EuBr2 (P4/n): calculated and measured properties

Formation energy. Calculations give -2.329 eV/atom with r2SCAN+rVV10. In the lab it is -745 kJ/mol, or -2.57 eV/atom (formation enthalpy, tetragonal).

Density. Calculations give 5.65 g/cm³ with r2SCAN+rVV10. Measurements give 5.44 g/cm³.